Calculations on Mg1 N2 Si1 [R3m, rhombohedral] with PET-OMAD-S (machine-learned potential) yield a formation energy from the elements of -0.96 eV atom⁻¹.